Computed values

Q: What does LDA give for a 2D sheet of GeBi2Te4 (R-3m, no. 166) (1 layer)?
A: The E_form is -0.14 eV/atom.

Experiment gives MgSiO3 (enstatite, Pbca) a formation enthalpy of -1549 kJ/mol, or -3.2109 eV/atom (298 K).
Task: estimate the PBEsol result for MgSiO3 (C2/m, no. 12).
Answer: E_form -2.73 eV/atom

Q: What does PW91 give for Al2Ni3Be (Cmmm, no. 65) (remark: doubtful: it includes the strain energy of another functional's geometry)?
A: The E_form is -0.57 eV/atom.

Q: What does PBE give for NaBaP (P-62m)?
A: The E_form is -0.78 eV/atom.

Q: What does PBE+D3(BJ) give for ReMoS4 (Pm, no. 6)?
A: The E_form is -0.71 eV/atom.

Q: What does PBEsol give for ZnCdSe2O6 (P21/c)?
A: The E_form is -1.08 eV/atom.

When CdTe (zincblende, F-43m) is measured, the formation enthalpy is -100.8 kJ/mol (300 K).
Q: What does PBEsol give for wurtzite CdTe?
A: The E_form is -0.37 eV/atom.

Task: estimate the PBE result for Pb2RbCs7Cl12 (R32, no. 155).
Answer: E_form -1.81 eV/atom

Q: What does r2SCAN+rVV10 give for TiSnS4 (P2/m)?
A: The E_form is -1.03 eV/atom.

Measurements on AlTi (P4/mmm) find a formation enthalpy of -75 kJ/mol, or -0.389 eV/atom (298 K).
Task: estimate the PBE result for AlTi (Pmmm, no. 47) (remark: doubtful: it includes the strain energy of another functional's geometry).
Answer: E_form -0.19 eV/atom

Task: estimate the PBEsol result for AlGa3In2As6 (Cm, no. 8).
Answer: E_form -0.27 eV/atom

As measured, Cu2O (Pn-3m) has a formation enthalpy of -169 kJ/mol (298 K).
Q: What does MACE-MPA-0 (machine-learned potential) give for Cu2O (Pn-3m)?
A: The E_form is -0.49 eV/atom.

Task: estimate the SevenNet-0 (machine-learned potential) result for Al2InSc2N5 (Imm2, no. 44).
Answer: E_form -1.12 eV/atom

Q: What does PET-MAD-S 1.6 (machine-learned potential) give for Pb3C2Ge (P3m1)?
A: The E_form is 1.14 eV/atom.

Task: estimate the r²SCAN result for Mg2Sr3BaP3Cl3 (Cm, no. 8) (remark: doubtful: it includes the strain energy of another functional's geometry).
Answer: E_form -1.56 eV/atom

Q: What does PBE give for a 2D sheet of Y4C4I3Br?
A: The E_form is -1.04 eV/atom.

Q: What does PBEsol give for Ta2PdS4Te2 (Cm, no. 8) (remark: doubtful: it includes the strain energy of another functional's geometry)?
A: The E_form is -0.72 eV/atom.

Task: estimate the WC result for a sheet of ZrTe2 (P-3m1) (1 layer) (remark: doubtful: it includes the strain energy of another functional's geometry).
Answer: E_form -0.84 eV/atom

Task: estimate the PBEsol result for Bi4O4TeSe (Cmmm).
Answer: E_form -0.98 eV/atom

Task: estimate the PET-OMat-S (machine-learned potential) result for a 2D sheet of TiCdBrCl5.
Answer: E_form -1.50 eV/atom

Q: What does RPBE give for SnRb2F6 (P-3m1, no. 164) (remark: doubtful: it includes the strain energy of another functional's geometry)?
A: The E_form is -2.65 eV/atom.

Task: estimate the PET-OMat-S+D3(BJ) (machine-learned potential) result for Ti2N2ClBr (R3m, no. 160).
Answer: E_form -1.61 eV/atom

Q: What does revPBE give for BaAl2Si2 (Pnma) (remark: doubtful: it includes the strain energy of another functional's geometry)?
A: The E_form is -0.36 eV/atom.

Task: estimate the PBEsol result for PtNiPd6Ge4Si4 (Cm, no. 8).
Answer: E_form -0.54 eV/atom

Task: estimate the LDA result for Al2In3AsSb4 (Cm, no. 8).
Answer: E_form -0.16 eV/atom

Q: What does LDA give for Sn4Pt (Ccce, no. 68) (remark: doubtful: it includes the strain energy of another functional's geometry)?
A: The E_form is -0.31 eV/atom.

Q: What does SevenNet-l3i5 (machine-learned potential) give for Zn3Cd2MgO6 (Cm, no. 8)?
A: The E_form is -1.46 eV/atom.

Task: estimate the PET-OMAD-S+D3(BJ) (machine-learned potential) result for WCu2S4 (P-42m, no. 111).
Answer: E_form -0.45 eV/atom

Q: What does r²SCAN give for Pb3Sn2Ge5 (C2, no. 5) (remark: doubtful: it includes the strain energy of another functional's geometry)?
A: The E_form is 0.15 eV/atom.

Q: What does LAK give for Hf2SrBaO6 (I-42m, no. 121) (remark: doubtful: it includes the strain energy of another functional's geometry)?
A: The E_form is -3.73 eV/atom.

Q: What does r2SCAN+rVV10 give for a 2D sheet of GeSb2SeTe3 (R3m, no. 160) (1 layer) (remark: doubtful: it includes the strain energy of another functional's geometry)?
A: The E_form is -0.06 eV/atom.

Q: What does PBEsol give for Ta2VC3 (Immm)?
A: The E_form is -0.58 eV/atom.